First-principles data

HSE06 predicts that In<sub>2</sub>Al<sub>3</sub>GaAs<sub>4</sub>P<sub>2</sub> (No. 8) (remark: without LO-TO splitting) has a highest zone-center phonon of 386 cm⁻¹.
PET-MAD-S 1.6+D3(BJ) (machine-learned potential) gives RbNa4AuP2 (R-3m) a shear modulus (Hill average) of 13.42 GPa, a Young's modulus (Hill average) of 33.68 GPa, an elastic constant C11 of 60.51 GPa, an elastic constant C12 of 21.24 GPa, an elastic constant C13 of 6.03 GPa and an elastic constant C33 of 33.25 GPa.
RPA@r²SCAN predicts that Mo<sub>2</sub>SiGe (No. 65) has a formation energy of 0.11 eV per atom.
RPA@r²SCAN predicts that Li2RbF3 (I4/mmm) has a formation energy of -3.05 eV per atom.
PBEsol predicts that InGa2PSb2 (I-4m2) has a formation energy of -0.11 eV per atom.
HSE06 gives ScAgSe2 (P-3m1) (remark: doubtful: it includes the strain energy of another functional's geometry) a formation energy of -1.30 eV per atom.
HSE06 gives MgZr<sub>2</sub>In (No. 65) a volume of 21.8 Å³ per atom.
LDA gives Cs<sub>2</sub>GeS<sub>3</sub> (No. 12) a volume of 31.1 Å³ per atom.
PBEsol+SOC predicts that TiPt5 (Cmmm) has a density of states within about 0.2 eV of the Fermi level of 0.789 states/eV per atom.
GLLB-SC gives MgHgZn<sub>2</sub>Te<sub>4</sub> (No. 8) an electron effective mass of 0.08 electron masses.
r2SCAN gives Cd<sub>2</sub>SeTe (No. 59) a density of states within about 0.2 eV of the Fermi level of 0.209 states/eV per atom.
r²SCAN+rVV10 gives PdNi2Tl (P4/mmm) a density of states within about 0.2 eV of the Fermi level of 0.772 states/eV per atom, a mean Fermi velocity of 2.825 10⁵ m/s, a spin polarisation near the Fermi level of -67.62 % and a largest spin moment on one atom of 0.464 μB.
PBEsol predicts that K<sub>2</sub>ThCu<sub>2</sub>S<sub>4</sub> (No. 12) (+1.5% (100) biaxial strain) (remark: doubtful) has a static dielectric constant of 12.1.
r²SCAN+rVV10 predicts that Mo<sub>2</sub>SSe<sub>3</sub> (No. 2) has a formation energy of -0.71 eV per atom.
r2SCAN gives MgZn2S3 (I-4m2) a calculated band gap of 3.06 eV.
PBEsol gives Cd<sub>2</sub>HgSeTeS (No. 5) (remark: doubtful: it relaxed to a cell whose proportions differ from the given one's by over 8%) a volume of 28.9 Å³ per atom.